{"formula": "Ca2(Se2O5)(SeO3)", "sg": "P-1", "case": "electrons", "xc": "r2SCAN + SOC", "Seebeck coefficient S at T = 900 K and doping concentration 1e+18 cm⁻³ [uV/K]": -730, "Seebeck coefficient S at T = 900 K and doping concentration 1e+19 cm⁻³ [uV/K]": -532, "Seebeck coefficient S at T = 900 K and doping concentration 1e+20 cm⁻³ [uV/K]": -332, "Seebeck coefficient S at T = 900 K and doping concentration 1e+21 cm⁻³ [uV/K]": -125}
{"formula": "Mg2SiO4", "sg": "Cmc21", "case": "holes", "xc": "r2SCAN + SOC", "Seebeck coefficient S at T = 900 K and doping concentration 1e+18 cm⁻³ [uV/K]": 844, "Seebeck coefficient S at T = 900 K and doping concentration 1e+19 cm⁻³ [uV/K]": 646, "Seebeck coefficient S at T = 900 K and doping concentration 1e+20 cm⁻³ [uV/K]": 448, "Seebeck coefficient S at T = 900 K and doping concentration 1e+21 cm⁻³ [uV/K]": 252}
{"formula": "KBe2B3O7", "sg": "#15", "case": "mobile holes (h⁺)", "xc": "r2SCAN + SOC", "Seebeck coefficient S at T = 900 K and doping concentration 1e+18 cm⁻³ [uV/K]": 835, "Seebeck coefficient S at T = 900 K and doping concentration 1e+19 cm⁻³ [uV/K]": 637, "Seebeck coefficient S at T = 900 K and doping concentration 1e+20 cm⁻³ [uV/K]": 439, "Seebeck coefficient S at T = 900 K and doping concentration 1e+21 cm⁻³ [uV/K]": 242}
{"formula": "Li3Sc(BO3)2", "sg": "#14", "case": "electrons in the conduction band", "xc": "r2SCAN + SOC", "Seebeck coefficient S at T = 900 K and doping concentration 1e+18 cm⁻³ [uV/K]": -798, "Seebeck coefficient S at T = 900 K and doping concentration 1e+19 cm⁻³ [uV/K]": -600, "Seebeck coefficient S at T = 900 K and doping concentration 1e+20 cm⁻³ [uV/K]": -402, "Seebeck coefficient S at T = 900 K and doping concentration 1e+21 cm⁻³ [uV/K]": -207}
{"formula": "melilite-type strontium zinc silicate", "case": "mobile holes (h⁺)", "xc": "r2SCAN + SOC", "Seebeck coefficient S at T = 900 K and doping concentration 1e+18 cm⁻³ [uV/K]": 744, "Seebeck coefficient S at T = 900 K and doping concentration 1e+19 cm⁻³ [uV/K]": 545, "Seebeck coefficient S at T = 900 K and doping concentration 1e+20 cm⁻³ [uV/K]": 348, "Seebeck coefficient S at T = 900 K and doping concentration 1e+21 cm⁻³ [uV/K]": 160}
{"formula": "Li2ZrTeO6", "sg": "#146", "case": "electrons in the conduction band", "xc": "r2SCAN + SOC", "Seebeck coefficient S at T = 900 K and doping concentration 1e+18 cm⁻³ [uV/K]": -707, "Seebeck coefficient S at T = 900 K and doping concentration 1e+19 cm⁻³ [uV/K]": -509, "Seebeck coefficient S at T = 900 K and doping concentration 1e+20 cm⁻³ [uV/K]": -313, "Seebeck coefficient S at T = 900 K and doping concentration 1e+21 cm⁻³ [uV/K]": -136}
{"formula": "bismuth oxytelluride", "sg": "#139", "case": "electrons in the conduction band", "xc": "HSE06 + SOC", "Seebeck coefficient S at T = 900 K and doping concentration 1e+18 cm⁻³ [uV/K]": -23, "Seebeck coefficient S at T = 900 K and doping concentration 1e+19 cm⁻³ [uV/K]": -34, "Seebeck coefficient S at T = 900 K and doping concentration 1e+20 cm⁻³ [uV/K]": -104}
{"formula": "Ba2SrS3", "sg": "#71", "case": "mobile holes (h⁺)", "xc": "HSE06 + SOC", "Seebeck coefficient S at T = 900 K and doping concentration 1e+18 cm⁻³ [uV/K]": 792, "Seebeck coefficient S at T = 900 K and doping concentration 1e+19 cm⁻³ [uV/K]": 594, "Seebeck coefficient S at T = 900 K and doping concentration 1e+20 cm⁻³ [uV/K]": 398, "Seebeck coefficient S at T = 900 K and doping concentration 1e+21 cm⁻³ [uV/K]": 216}
{"formula": "ErP", "sg": "Fm-3m", "case": "electrons", "xc": "HSE", "Seebeck coefficient S at T = 900 K and doping concentration 1e+18 cm⁻³ [uV/K]": -14, "Seebeck coefficient S at T = 900 K and doping concentration 1e+19 cm⁻³ [uV/K]": -15, "Seebeck coefficient S at T = 900 K and doping concentration 1e+20 cm⁻³ [uV/K]": -19, "Seebeck coefficient S at T = 900 K and doping concentration 1e+21 cm⁻³ [uV/K]": -42}
{"formula": "lead(II,IV) oxide", "sg": "#135", "case": "mobile holes (h⁺)", "xc": "HSE06 + SOC", "Seebeck coefficient S at T = 900 K and doping concentration 1e+18 cm⁻³ [uV/K]": 756, "Seebeck coefficient S at T = 900 K and doping concentration 1e+19 cm⁻³ [uV/K]": 558, "Seebeck coefficient S at T = 900 K and doping concentration 1e+20 cm⁻³ [uV/K]": 359, "Seebeck coefficient S at T = 900 K and doping concentration 1e+21 cm⁻³ [uV/K]": 160}
{"formula": "CsCu3O2", "sg": "#164", "case": "mobile holes (h⁺)", "xc": "HSE06 + SOC", "Seebeck coefficient S at T = 900 K and doping concentration 1e+18 cm⁻³ [uV/K]": 747, "Seebeck coefficient S at T = 900 K and doping concentration 1e+19 cm⁻³ [uV/K]": 548, "Seebeck coefficient S at T = 900 K and doping concentration 1e+20 cm⁻³ [uV/K]": 352, "Seebeck coefficient S at T = 900 K and doping concentration 1e+21 cm⁻³ [uV/K]": 166}
{"formula": "WO3", "sg": "P21/c", "case": "holes", "xc": "r2SCAN + SOC", "Seebeck coefficient S at T = 900 K and doping concentration 1e+18 cm⁻³ [uV/K]": 856, "Seebeck coefficient S at T = 900 K and doping concentration 1e+19 cm⁻³ [uV/K]": 658, "Seebeck coefficient S at T = 900 K and doping concentration 1e+20 cm⁻³ [uV/K]": 460, "Seebeck coefficient S at T = 900 K and doping concentration 1e+21 cm⁻³ [uV/K]": 265}
{"formula": "CaPd2F6", "sg": "#15", "case": "electrons in the conduction band", "xc": "HSE06 + SOC", "Seebeck coefficient S at T = 900 K and doping concentration 1e+18 cm⁻³ [uV/K]": -797, "Seebeck coefficient S at T = 900 K and doping concentration 1e+19 cm⁻³ [uV/K]": -598, "Seebeck coefficient S at T = 900 K and doping concentration 1e+20 cm⁻³ [uV/K]": -400, "Seebeck coefficient S at T = 900 K and doping concentration 1e+21 cm⁻³ [uV/K]": -203}
{"formula": "lutetia", "sg": "#206", "case": "electrons in the conduction band", "xc": "r2SCAN + SOC", "Seebeck coefficient S at T = 900 K and doping concentration 1e+18 cm⁻³ [uV/K]": -534, "Seebeck coefficient S at T = 900 K and doping concentration 1e+19 cm⁻³ [uV/K]": -337, "Seebeck coefficient S at T = 900 K and doping concentration 1e+20 cm⁻³ [uV/K]": -156}
{"formula": "SnTaNbO6", "sg": "#8", "case": "electrons in the conduction band", "xc": "r2SCAN + SOC", "Seebeck coefficient S at T = 900 K and doping concentration 1e+18 cm⁻³ [uV/K]": -715, "Seebeck coefficient S at T = 900 K and doping concentration 1e+19 cm⁻³ [uV/K]": -517, "Seebeck coefficient S at T = 900 K and doping concentration 1e+20 cm⁻³ [uV/K]": -321, "Seebeck coefficient S at T = 900 K and doping concentration 1e+21 cm⁻³ [uV/K]": -142}
{"formula": "Ba3SrTi4O12", "sg": "#107", "case": "mobile holes (h⁺)", "xc": "HSE06 + SOC", "Seebeck coefficient S at T = 900 K and doping concentration 1e+18 cm⁻³ [uV/K]": 762, "Seebeck coefficient S at T = 900 K and doping concentration 1e+19 cm⁻³ [uV/K]": 564, "Seebeck coefficient S at T = 900 K and doping concentration 1e+20 cm⁻³ [uV/K]": 367, "Seebeck coefficient S at T = 900 K and doping concentration 1e+21 cm⁻³ [uV/K]": 180}
{"formula": "AlGeSe", "sg": "R-3m", "case": "electrons", "xc": "r2SCAN + SOC", "remark": "The undoped crystal's own electrons and holes change the coefficient by 10 μV/K or more up to 10¹⁸ per cm³ at 900 K, and the second set's often at heavier doping and lower temperature too. Those values hang on the gap, and on giving electrons and holes the same relaxation time. r2SCAN usually makes a gap too narrow. HSE06 gives these bands a gap of 1.27 eV", "Seebeck coefficient S at T = 900 K and doping concentration 1e+18 cm⁻³ [uV/K]": -623, "Seebeck coefficient S at T = 900 K and doping concentration 1e+19 cm⁻³ [uV/K]": -494, "Seebeck coefficient S at T = 900 K and doping concentration 1e+20 cm⁻³ [uV/K]": -300, "Seebeck coefficient S at T = 900 K and doping concentration 1e+21 cm⁻³ [uV/K]": -128}
{"formula": "Mg6HfO8", "sg": "Fm-3m", "case": "holes", "xc": "HSE06 + SOC", "Seebeck coefficient S at T = 900 K and doping concentration 1e+18 cm⁻³ [uV/K]": 859, "Seebeck coefficient S at T = 900 K and doping concentration 1e+19 cm⁻³ [uV/K]": 660, "Seebeck coefficient S at T = 900 K and doping concentration 1e+20 cm⁻³ [uV/K]": 462, "Seebeck coefficient S at T = 900 K and doping concentration 1e+21 cm⁻³ [uV/K]": 263}
{"formula": "boron nitride", "sg": "#194", "case": "electrons in the conduction band", "xc": "r2SCAN + SOC", "Seebeck coefficient S at T = 900 K and doping concentration 1e+18 cm⁻³ [uV/K]": -702, "Seebeck coefficient S at T = 900 K and doping concentration 1e+19 cm⁻³ [uV/K]": -504, "Seebeck coefficient S at T = 900 K and doping concentration 1e+20 cm⁻³ [uV/K]": -308, "Seebeck coefficient S at T = 900 K and doping concentration 1e+21 cm⁻³ [uV/K]": -133}
{"formula": "strontium hydride", "sg": "#194", "case": "electrons in the conduction band", "xc": "r2SCAN + SOC", "Seebeck coefficient S at T = 900 K and doping concentration 1e+18 cm⁻³ [uV/K]": -653, "Seebeck coefficient S at T = 900 K and doping concentration 1e+19 cm⁻³ [uV/K]": -456, "Seebeck coefficient S at T = 900 K and doping concentration 1e+20 cm⁻³ [uV/K]": -262, "Seebeck coefficient S at T = 900 K and doping concentration 1e+21 cm⁻³ [uV/K]": -99}
{"formula": "perovskite calcium zirconium sulfide", "sg": "#62", "case": "electrons in the conduction band", "xc": "HSE06 + SOC", "Seebeck coefficient S at T = 900 K and doping concentration 1e+18 cm⁻³ [uV/K]": -720, "Seebeck coefficient S at T = 900 K and doping concentration 1e+19 cm⁻³ [uV/K]": -521, "Seebeck coefficient S at T = 900 K and doping concentration 1e+20 cm⁻³ [uV/K]": -324, "Seebeck coefficient S at T = 900 K and doping concentration 1e+21 cm⁻³ [uV/K]": -136}
{"formula": "ordered Ga0.25Al0.75N", "sg": "#215", "case": "mobile holes (h⁺)", "xc": "HSE06 + SOC", "Seebeck coefficient S at T = 900 K and doping concentration 1e+18 cm⁻³ [uV/K]": 843, "Seebeck coefficient S at T = 900 K and doping concentration 1e+19 cm⁻³ [uV/K]": 645, "Seebeck coefficient S at T = 900 K and doping concentration 1e+20 cm⁻³ [uV/K]": 447, "Seebeck coefficient S at T = 900 K and doping concentration 1e+21 cm⁻³ [uV/K]": 251}
{"formula": "Ge3SeS2", "sg": "P21/m", "case": "electrons", "xc": "HSE06 + SOC", "Seebeck coefficient S at T = 900 K and doping concentration 1e+18 cm⁻³ [uV/K]": -557, "Seebeck coefficient S at T = 900 K and doping concentration 1e+19 cm⁻³ [uV/K]": -413, "Seebeck coefficient S at T = 900 K and doping concentration 1e+20 cm⁻³ [uV/K]": -241, "Seebeck coefficient S at T = 900 K and doping concentration 1e+21 cm⁻³ [uV/K]": -126}
{"formula": "Sr6CaSn(BO3)6", "sg": "R-3", "case": "holes", "xc": "r2SCAN + SOC", "remark": "The holes are so heavy that they may hop rather than move in bands, which the calculation assumes", "Seebeck coefficient S at T = 900 K and doping concentration 1e+18 cm⁻³ [uV/K]": 871, "Seebeck coefficient S at T = 900 K and doping concentration 1e+19 cm⁻³ [uV/K]": 673, "Seebeck coefficient S at T = 900 K and doping concentration 1e+20 cm⁻³ [uV/K]": 474, "Seebeck coefficient S at T = 900 K and doping concentration 1e+21 cm⁻³ [uV/K]": 275}